Task: estimate the PBEsol+U result for YAuPd4 in #216 (remark: doubtful).
Answer: density of electronic states g(E) within roughly 0.2 eV on either side of the Fermi level 0.610 states/eV per atom

Q: What does rVV10 give for C16H10ZnN4S4 in #5 (biaxially strained by -1% in the (010) plane) (remark: doubtful)?
A: The CBM effective mass is 2.24 mₑ.

Task: estimate the PET-OMat-S (machine-learned potential) result for Sn3Ge2Si7 in #156.
Answer: ΔH_f 0.13 eV atom⁻¹

Q: What does BEEF-vdW give for T′-La4Ni3O8 (at p = 8 GPa)?
A: The density of electronic states g(E) within roughly 0.4 eV on either side of the Fermi level is 0.246 states/eV per atom.

Q: What does LAK give for LaPtGa5 in #123?
A: The theoretical E_gap is 0.00 eV.

Task: estimate the r²SCAN result for Pb2Zr3O8 in C2/m.
Answer: mean atomic volume 16.0 Å^3/atom

Q: What does GAM give for Mg2Ta2O7 in #12?
A: The directionally averaged hole effective mass (harmonic mean) is 1.653 mₑ and the 50th-percentile optical transition energy is 8.422 eV.

Task: estimate the GFN1-xTB (tight binding) result for Ga6NP5 in #156.
Answer: mean atomic volume 21.0 Å^3/atom

Q: What does PET-OMat-S (machine-learned potential) give for TaRhCoZn in #216 (biaxially strained by +2.4% in the (110) plane)?
A: The E_strained − E_unstrained is 14.14 meV atom⁻¹ and the ⟨σ_∥⟩ (tension positive) is 6.300 GPa.

Task: estimate the GGA-PBEsol result for ScPb2TaO6 in #123 (at the lattice parameters of ScPb2VO6).
Answer: theoretical E_g^dir 1.650 eV

Q: What does DFT-LDA give for TaW2S2Se4 in #156 (at p = 2 GPa)?
A: The density of electronic states g(E) within roughly 0.2 eV on either side of the Fermi level is 0.308 states/eV per atom.

Q: What does GGA-PBEsol give for MgPbSSe in #187 (biaxially strained by +0.8% in the (0001) plane)?
A: The E_strained − E_unstrained is 0.922 meV atom⁻¹ and the ⟨σ_∥⟩ (tension positive) is 0.835 GPa.

Q: What does r²SCAN give for Y3InS6 in #36 (-2.25% uniaxial deformation along [100])?
A: The mean atomic volume is 23.3 Å^3/atom.

Q: What does PET-MAD-S 1.6 (machine-learned potential) give for sudburyite (PdSb) in #194?
A: The bulk modulus is 92 GPa.

Task: estimate the r²SCAN+D3(BJ) result for C6H7N3O3 in #14 (biaxially strained by -0.8% in the (001) plane) (remark: doubtful).
Answer: directionally averaged hole effective mass (harmonic mean) 5.521 mₑ

Q: What does r²SCAN give for ordered GaP0.4As0.2Sb0.4 in #119 (at the lattice parameters of In5P2AsSb2)?
A: The bulk modulus is 20 GPa.

Task: estimate the HSE result for Cd4SnSe5 in #82.
Answer: mean atomic volume 30.7 Å^3/atom

Task: estimate the r²SCAN+rVV10 result for WPd3Rh5 in #44 (remark: doubtful: it includes the strain energy of another functional's geometry).
Answer: ΔH_f -0.08 eV atom⁻¹

Task: estimate the HSE result for TaAu3 in #139.
Answer: ΔH_f 0.04 eV atom⁻¹

Task: estimate the GFN1-xTB (tight binding) result for Ge3Sn8C in P3m1 (-3% biaxial strain in the (0001) plane).
Answer: mean atomic volume 27.3 Å^3/atom

Task: estimate the HSE result for CePt4In in #216 (ε_biax = +2% in the (001) plane, all other strains zero) (remark: doubtful: the average over energy may be far from the value at the Fermi level itself, and can even change the other way).
Answer: density of electronic states g(E) within roughly 0.2 eV on either side of the Fermi level 0.565 states/eV per atom

Task: estimate the HSE result for Ca2Rh3Pt in #166 (at p = 7.5 GPa).
Answer: density of electronic states g(E) within roughly 0.2 eV on either side of the Fermi level 0.362 states/eV per atom

Task: estimate the DFT-LDA result for HfWVTe6 in #156.
Answer: net spin moment 0.11 μB per atom

Task: estimate the r²SCAN result for Cd5BeS3Te3 in Cm.
Answer: mean atomic volume 27.7 Å^3/atom